First-principles data

According to harmonic transition-state theory on optB88-vdW//rev-vdW-DF2, the reaction AlH(N(CH3)3)* → Al(N(CH3)3)* + H* on Ir(111) (remark: the same calculation in rev-vdW-DF2 missed its lab check on barriers; a bond is so stretched that an adsorbate may be little more than its pieces) has a log10 of the forward rate coefficient in s⁻¹ at 200 °C of 11.9, a log10 of the forward rate coefficient in s⁻¹ at 300 °C of 12.2 and a log10 of the forward rate coefficient in s⁻¹ at 400 °C of 12.4.
At the harmonic transition-state theory on optB88-vdW//rev-vdW-DF2 level, the reaction Ru(MeCp)2* + H* → Ru(MeCp)* + MeCpH* on Ru(0001) (MeCpH: 1-methylcyclopentadiene) (remark: the same calculation in rev-vdW-DF2 missed its lab check on barriers; the path may rise further; only an estimate, as no saddle converged) shows a base-10 logarithm of the per-site forward rate constant in s⁻¹ at 200 °C and unit coverages of -1.2, a base-10 logarithm of the per-site forward rate constant in s⁻¹ at 300 °C and unit coverages of 1.3, a base-10 logarithm of the per-site forward rate constant in s⁻¹ at 400 °C and unit coverages of 3.1 and a log10 of the site-normalized backward rate constant in s⁻¹ at unit coverages, 300 °C of -12.3.
According to harmonic transition-state theory on r²SCAN+rVV10//rev-vdW-DF2, the reaction MoI4* + SiCl3* → MoI3* + SiCl3I* on Si-terminated hexagonal MoSi2(10-11) (remark: the same calculation in rev-vdW-DF2 missed its lab check on barriers; the surface itself rearranges; close to its periodic image, so may depend on the cell's size; only an estimate, as no saddle converged; further bonds break past the saddle) has a base-10 logarithm of the per-site forward rate constant in s⁻¹ at 200 °C and unit coverages of 6.0, a base-10 logarithm of the per-site forward rate constant in s⁻¹ at 300 °C and unit coverages of 7.2, a base-10 logarithm of the per-site forward rate constant in s⁻¹ at 400 °C and unit coverages of 8.0 and a log10 of the site-normalized backward rate constant in s⁻¹ at unit coverages, 300 °C of 10.9.
According to harmonic transition-state theory on RPBE//rev-vdW-DF2, cyclo[C(CC)CHCHCHCHCH]* + O* → cyclo[C(CC)CCHCHCHCH]* + OH* on Mo(111) has a base-10 logarithm of the per-site forward rate constant in s⁻¹ at 200 °C and unit coverages of 4.0, a base-10 logarithm of the per-site forward rate constant in s⁻¹ at 300 °C and unit coverages of 5.6, a base-10 logarithm of the per-site forward rate constant in s⁻¹ at 400 °C and unit coverages of 6.7 and a log10 of the site-normalized backward rate constant in s⁻¹ at unit coverages, 300 °C of 5.7.
According to harmonic transition-state theory on RPBE//rev-vdW-DF2, the reaction Al(N(CH3)3)* → Al* + N(CH3)3* on Rh(111) precovered with 11.9 AlF per nm² (1.01 nm² cell) (remark: the layer rearranges into a higher form than its reference, and a lower one may exist; the search may have missed a lower arrangement of the layer; only an estimate, as no saddle converged) has a log10 of the forward rate coefficient in s⁻¹ at 200 °C of 13.0, a log10 of the forward rate coefficient in s⁻¹ at 300 °C of 13.1, a log10 of the forward rate coefficient in s⁻¹ at 400 °C of 13.1 and a log10 of the site-normalized backward rate constant in s⁻¹ at unit coverages, 300 °C of 8.9.
According to harmonic transition-state theory on rev-vdW-DF2, the reaction AlI$_{3}$* + ScI$_{3}$* → AlI$_{4}$* + ScI$_{2}$* on the Al/Sc-terminated Al$_{3}$Sc(111) surface (remark: this method missed its lab check on barriers; the barrier may be too low, as DFT didn't follow the whole path; only an estimate, as no saddle converged) has a base-10 logarithm of the per-site forward rate constant in s⁻¹ at 200 °C and unit coverages of -5.3, a base-10 logarithm of the per-site forward rate constant in s⁻¹ at 300 °C and unit coverages of -2.1 and a base-10 logarithm of the per-site forward rate constant in s⁻¹ at 400 °C and unit coverages of 0.2.
According to harmonic transition-state theory on RPBE//rev-vdW-DF2, the reaction Co(CH3C(CH2)CH3)Cl* → CoCl* + CH3C(CH2)CH3* on Al/Co-terminated CoAl(110) (remark: the saddle has no imaginary mode on a rigid slab; the program warned about an electronic state) has a log10 of the forward rate coefficient in s⁻¹ at 200 °C of 3.1, a log10 of the forward rate coefficient in s⁻¹ at 300 °C of 4.6 and a log10 of the forward rate coefficient in s⁻¹ at 400 °C of 5.7.
At the harmonic transition-state theory on r²SCAN+rVV10//rev-vdW-DF2 level, AlCl* and CH$_{3}$CH(CH$_{2}$)CH$_{3}$* formation from Al(CH$_{3}$CH(CH$_{2}$)CH$_{3}$)Cl* on the NiAl(110) surface terminated by aluminum and nickel (remark: the same calculation in rev-vdW-DF2 missed its lab check on barriers) shows a log10 of the forward rate coefficient in s⁻¹ at 200 °C of 5.7, a log10 of the forward rate coefficient in s⁻¹ at 300 °C of 6.8, a log10 of the forward rate coefficient in s⁻¹ at 400 °C of 7.6 and a log10 of the site-normalized backward rate constant in s⁻¹ at unit coverages, 300 °C of 11.0.
According to harmonic transition-state theory on RPBE//rev-vdW-DF2, the elementary step Ta(CH$_{3}$)Cl$_{2}$* + * → Ta(CH$_{3}$)Cl* + Cl* on TaSi$_{2}$(10$\bar{1}$2) with Si termination (remark: the surface itself rearranges) has a log10 of the forward rate coefficient in s⁻¹ at 200 °C of 8.7, a log10 of the forward rate coefficient in s⁻¹ at 300 °C of 9.5 and a log10 of the forward rate coefficient in s⁻¹ at 400 °C of 10.0.
At the harmonic transition-state theory on optB88-vdW//rev-vdW-DF2 level, the reaction IrCl3* + Si* → IrCl2* + SiCl* on Si-terminated IrSi(011) (axes b < a < c) (remark: the same calculation in rev-vdW-DF2 missed its lab check on barriers; a bond is so stretched that an adsorbate may be little more than its pieces; the surface itself rearranges; a lower path, on which other bonds change too, may exist; the path may not begin at the reactant's pose) shows a base-10 logarithm of the per-site forward rate constant in s⁻¹ at 200 °C and unit coverages of 10.1, a base-10 logarithm of the per-site forward rate constant in s⁻¹ at 300 °C and unit coverages of 10.5 and a base-10 logarithm of the per-site forward rate constant in s⁻¹ at 400 °C and unit coverages of 10.9.
At the harmonic transition-state theory on RPBE//rev-vdW-DF2 level, the reaction SiF* + H* → HF* + Si* on Ni/Si-terminated NiSi(111) shows a base-10 logarithm of the per-site forward rate constant in s⁻¹ at 200 °C and unit coverages of -10.0, a base-10 logarithm of the per-site forward rate constant in s⁻¹ at 300 °C and unit coverages of -6.0, a base-10 logarithm of the per-site forward rate constant in s⁻¹ at 400 °C and unit coverages of -3.2 and a log10 of the site-normalized backward rate constant in s⁻¹ at unit coverages, 300 °C of 7.1.
At the harmonic transition-state theory on r²SCAN+rVV10//rev-vdW-DF2 level, the reaction CH2NC(CH3)NC* → CHNC(CH3)NC* + H* on Co/Si-terminated CoSi(100) (remark: the same calculation in rev-vdW-DF2 missed its lab check on barriers; the slab's lower magnetic state isn't used) shows a log10 of the forward rate coefficient in s⁻¹ at 200 °C of 5.4, a log10 of the forward rate coefficient in s⁻¹ at 300 °C of 6.7, a log10 of the forward rate coefficient in s⁻¹ at 400 °C of 7.6 and a log10 of the site-normalized backward rate constant in s⁻¹ at unit coverages, 300 °C of 8.7.
At the harmonic transition-state theory on rev-vdW-DF2 level, the elementary step *Al(N(CH$_{3}$)$_{2}$)Cl$_{2}$ → *Al(N(CH$_{3}$)$_{2}$)Cl + *Cl on RhAl(110) (Al/Rh-terminated) (remark: this method missed its lab check on barriers) shows a log10 of the forward rate coefficient in s⁻¹ at 200 °C of 11.4, a log10 of the forward rate coefficient in s⁻¹ at 300 °C of 11.7, a log10 of the forward rate coefficient in s⁻¹ at 400 °C of 11.8, a log10 of the site-normalized backward rate constant in s⁻¹ at unit coverages, 300 °C of 9.9 and a log10 of the reactive uptake coefficient per gas-surface collision at T = 300 °C of 0.0.
According to harmonic transition-state theory on optB88-vdW//rev-vdW-DF2, the reaction Ti(cyclo[CCHCHCHCH])(N(CH3)2)3* → Ti(N(CH3)2)3* + cyclo[CCHCHCHCH]* on Al-terminated Al3Ti(110) (remark: the same calculation in rev-vdW-DF2 missed its lab check on barriers; the barrier may be too low, as DFT didn't follow the whole path) has a log10 of the forward rate coefficient in s⁻¹ at 200 °C of 6.3, a log10 of the forward rate coefficient in s⁻¹ at 300 °C of 7.3, a log10 of the forward rate coefficient in s⁻¹ at 400 °C of 8.0 and a log10 of the site-normalized backward rate constant in s⁻¹ at unit coverages, 300 °C of 3.5.
According to harmonic transition-state theory on optB88-vdW//rev-vdW-DF2, the reaction AlH3(N(CH3)3)* → AlH2(N(CH3)3)* + H* on W(110) (remark: the same calculation in rev-vdW-DF2 missed its lab check on barriers; it probably has a faster way to split) has a log10 of the forward rate coefficient in s⁻¹ at 200 °C of 12.2, a log10 of the forward rate coefficient in s⁻¹ at 300 °C of 12.4, a log10 of the forward rate coefficient in s⁻¹ at 400 °C of 12.5, a log10 of the site-normalized backward rate constant in s⁻¹ at unit coverages, 300 °C of 11.3 and a log10 of the reactive uptake coefficient per gas-surface collision at T = 300 °C of 0.0.
At the harmonic transition-state theory on RPBE//rev-vdW-DF2 level, the elementary step CHNH* + * → HCN* + H* on Mo$_{3}$Si(110) with Si termination shows a log10 of the forward rate coefficient in s⁻¹ at 200 °C of 0.2, a log10 of the forward rate coefficient in s⁻¹ at 300 °C of 2.6, a log10 of the forward rate coefficient in s⁻¹ at 400 °C of 4.2 and a log10 of the site-normalized backward rate constant in s⁻¹ at unit coverages, 300 °C of 6.5.
According to harmonic transition-state theory on optB88-vdW//rev-vdW-DF2, the CH$_{3}$C(CH$_{2}$)CCH* ⟶ CH$_{2}$C(CH$_{2}$)CCH* + H* dissociation on the mixed Ru/Si-terminated (110) facet of RuSi (CsCl type) (remark: the same calculation in rev-vdW-DF2 missed its lab check on barriers) has a log10 of the forward rate coefficient in s⁻¹ at 200 °C of 0.8, a log10 of the forward rate coefficient in s⁻¹ at 300 °C of 2.9, a log10 of the forward rate coefficient in s⁻¹ at 400 °C of 4.5, a log10 of the site-normalized backward rate constant in s⁻¹ at unit coverages, 300 °C of 8.0 and a log10 of the reactive uptake coefficient per gas-surface collision at T = 300 °C of 0.0.
At the harmonic transition-state theory on r²SCAN+rVV10//rev-vdW-DF2 level, the reaction CHC* → CH* + C* on Mo/N-terminated β-Mo2N(001) (remark: the same calculation in rev-vdW-DF2 missed its lab check on barriers; the saddle has no imaginary mode on a rigid slab; a much lower path may exist) shows a log10 of the forward rate coefficient in s⁻¹ at 200 °C of -4.9, a log10 of the forward rate coefficient in s⁻¹ at 300 °C of -1.8, a log10 of the forward rate coefficient in s⁻¹ at 400 °C of 0.3 and a log10 of the site-normalized backward rate constant in s⁻¹ at unit coverages, 300 °C of -12.3.
At the harmonic transition-state theory on rev-vdW-DF2 level, the reaction CH3Cl* → CH3* + Cl* on Sc/Si-terminated ScSi(010) (axes c < a < b) (remark: this method missed its lab check on barriers; the program warned about an electronic state) shows a log10 of the forward rate coefficient in s⁻¹ at 200 °C of 11.7, a log10 of the forward rate coefficient in s⁻¹ at 300 °C of 11.8, a log10 of the forward rate coefficient in s⁻¹ at 400 °C of 11.9 and a log10 of the site-normalized backward rate constant in s⁻¹ at unit coverages, 300 °C of -11.7.
According to harmonic transition-state theory on r²SCAN+rVV10//rev-vdW-DF2, CH$_{3}$CHCH$_{2}$* dissociation to CH$_{3}$CHCH* + H* over ε-TaN(10$\bar{1}$1) with N termination (remark: the same calculation in rev-vdW-DF2 missed its lab check on barriers) has a log10 of the forward rate coefficient in s⁻¹ at 200 °C of 5.3, a log10 of the forward rate coefficient in s⁻¹ at 300 °C of 6.8, a log10 of the forward rate coefficient in s⁻¹ at 400 °C of 7.8, a log10 of the site-normalized backward rate constant in s⁻¹ at unit coverages, 300 °C of 0.6 and a log10 of the reactive uptake coefficient per gas-surface collision at T = 300 °C of 0.0.
At the harmonic transition-state theory on RPBE//rev-vdW-DF2 level, the reaction AlH$_{2}$Br(a) → AlHBr(a) + H(a) on Al-terminated γ-TiAl(110) (remark: a bond is so stretched that an adsorbate may be little more than its pieces) shows a log10 of the forward rate coefficient in s⁻¹ at 200 °C of 11.7, a log10 of the forward rate coefficient in s⁻¹ at 300 °C of 11.9 and a log10 of the forward rate coefficient in s⁻¹ at 400 °C of 12.0.
According to harmonic transition-state theory on rev-vdW-DF2, CHCHCHCHCHC* dissociation into CHCHCCHCHC* and H* on the Si-terminated C49-TiSi$_{2}$(021) surface (a < c < b) (remark: this method missed its lab check on barriers; the barrier may be far too high, as the path may not begin at the reactant's lowest pose) has a log10 of the forward rate coefficient in s⁻¹ at 200 °C of 7.0, a log10 of the forward rate coefficient in s⁻¹ at 300 °C of 8.1 and a log10 of the forward rate coefficient in s⁻¹ at 400 °C of 8.9.
According to harmonic transition-state theory on optB88-vdW//rev-vdW-DF2, the elementary step H$_{2}$O* + iPr-amd* → OH* + HiPr-amd* over Co(0001) (HiPr-amd: N,N'-diisopropylacetamidine, iPr-amd: N,N'-diisopropylacetamidinate) (remark: the same calculation in rev-vdW-DF2 missed its lab check on barriers) has a base-10 logarithm of the per-site forward rate constant in s⁻¹ at 200 °C and unit coverages of 8.4, a base-10 logarithm of the per-site forward rate constant in s⁻¹ at 300 °C and unit coverages of 8.8, a base-10 logarithm of the per-site forward rate constant in s⁻¹ at 400 °C and unit coverages of 9.1 and a log10 of the site-normalized backward rate constant in s⁻¹ at unit coverages, 300 °C of 8.7.
According to harmonic transition-state theory on rev-vdW-DF2, the elementary step HCO* + * → CO* + H* on CoSi$_{2}$(111) with Si termination (remark: this method missed its lab check on barriers) has a log10 of the forward rate coefficient in s⁻¹ at 200 °C of 4.2, a log10 of the forward rate coefficient in s⁻¹ at 300 °C of 5.9, a log10 of the forward rate coefficient in s⁻¹ at 400 °C of 7.1 and a log10 of the site-normalized backward rate constant in s⁻¹ at unit coverages, 300 °C of -0.6.